{"compound": "carbon (C)", "space_group": "R-3m, #166", "system": "freestanding sheet, 5 layers", "method": "vdW-DF-cx", "computed electronic band gap [eV]": 0.00, "experimental value": "C (graphene): band gap = 0.0 eV (monolayer, large-area graphene, zero-gap)"}